DFT results

At the r2SCAN meta-GGA level, Li4Mn2AgAs3 (Pmm2) shows a magnetic moment of 0.00 μB per atom.
At the DFT (PBE) level, ZnBeO2 (Pna21, #33) shows a magnetic moment of 0.00 μB per atom.
At the r2SCAN meta-GGA level, Mn2CoZn2 (I4/mmm, #139) shows a volume of 13.3 Å³ per atom.
At the r2SCAN meta-GGA level, U4NbN5 (I4/m, #87) shows a density of 13.52 g/cm³, an energy above competing phases of 51 meV/atom, a cohesive energy of 6.69 eV/atom and a states at Fermi level of 0.84 per eV per atom.
According to PBE+U, Ba2NiNbO6 (R-3m, #166) (remark: the magnetic order is undecided) has a largest atomic moment of 1.74 μB, a magnetisation of 0.00 T and a lead of parallel spins over the best other order of 0.0 meV per magnetic atom.
According to r2SCAN meta-GGA, Mg5Tl2 (Ibam) has a volume of 22.9 Å³ per atom.
According to r2SCAN meta-GGA, Cs2KOF (C2/m, #12) has a density of 3.99 g/cm³ and a cohesive energy of 2.99 eV/atom.
According to r2SCAN+U, Ti3F11 (C2, #5) has a largest atomic moment of 0.70 μB, a magnetisation of 0.05 T and a lead of parallel spins over the best other order of 0.0 meV per magnetic atom.